First-principles data

We ran r2SCAN+rVV10 on Fr4As2O5 (Cm) and found that its atomic volume is 26 Å^3/atom.
When C₁₇H₁₂ClNO₂ (P1̄) is calculated with r2SCAN+SOC, the r2SCAN band gap with spin-orbit coupling is 1.78 eV.
We ran r2SCAN on Ir2Sn3 (C2/c) and found that its reflectivity for light of wavelength 450 nm is 45 %, its reflectivity for light of wavelength 550 nm is 48 %, its reflectivity for light of wavelength 633 nm is 47 % and its reflectivity for light of wavelength 650 nm is 47 %.
We ran r2SCAN on Cr₉FeB₆ (I4/m) and found that its elastic stiffness constant C16 is 12.8 GPa.
When Cs₆ZnCoO₅ (Cm) is calculated with r2SCAN+U+rVV10, the formation energy is -1.4 eV atom⁻¹.
When MgCoFe₄O₈ (R3m) is calculated with r2SCAN+U, the magnetic moment is 0.5 μB per atom.
When Ti₅ZnAl₄ (P4/mmm) is calculated with r2SCAN, the formation energy is -0.4 eV atom⁻¹.
When CH₆N₅NaO₃ (C2/c) is calculated with r2SCAN+rVV10, the atomic volume is 9 Å^3/atom.